LAK gives tetragonal LuBaTe<sub>2</sub> (P4/mmm, tetragonal) (on the lattice of BaLaTe2) a D(E) averaged from about 0.2 eV below to about 0.2 eV above E<sub>F</sub> of 0.682 states/eV per atom and a Fermi-surface average of v<sub>F</sub> of 4.899 10⁵ m/s.
PBEsol+DMFT predicts that LaTiO (P4/nmm) has a maximum PM-phase persistent d-shell moment of 0.441 μ_B, a largest instantaneous d-shell moment m<sub>inst</sub> of 1.608 μ_B and a quasiparticle mass enhancement of 1.402.
r2SCAN predicts that tetragonal Ni<sub>5</sub>GeSi (P4/mmm, tetragonal) has a phonon-limited in-plane resistivity ρ<sub>ab</sub> at room temperature of 16.66 μΩ·cm, a phonon-induced electrical resistivity in the c direction at room temperature of 13.61 μΩ·cm, an EPC constant λ of 0.109 and an average distance an electron travels between collisions at room temperature of 18.23 nm.
HSE06 gives monoclinic Fe<sub>2</sub>O<sub>5</sub> (C2/m, monoclinic) (on the lattice of Ru2O5) a net spin moment of 1.14 μB per atom.
PBEsol gives hexagonal AlRbPH (P6<sub>3</sub>mc, hexagonal) an E<sub>f</sub> of -0.48 eV per atom.
HSE06 predicts that orthorhombic BaAsF (Cmcm, orthorhombic) has a lowest ω<sub>opt</sub>(Γ) (< 0 if imaginary) of 69.60 cm⁻¹.
BLYP predicts that trigonal SnTlYI<sub>6</sub> (P312, trigonal) has an electron band mass of 1.27 m0.
r2SCAN predicts that orthorhombic Pb<sub>2</sub>SnSiO<sub>8</sub> (Cmmm, orthorhombic) has an E<sub>f</sub> of -1.58 eV per atom.
PBEsol+D3(BJ)+U gives tetragonal Cu<sub>2</sub>SrSiS<sub>4</sub> (I-42m, tetragonal) (remark: doubtful) an electron band mass of 0.48 m0.
HSE06 predicts that AsBr2Cl4NaRb2 (I4/mmm) has an electron band mass of 0.50 m0.
HSE06 gives monoclinic LiZr<sub>2</sub>S<sub>4</sub> (P2/m, monoclinic) an E<sub>f</sub> of -1.73 eV per atom.
r2SCAN predicts that La2Br4ICl (Amm2) (remark: without LO-TO splitting) has a top zone-centre optical mode of 214 cm⁻¹.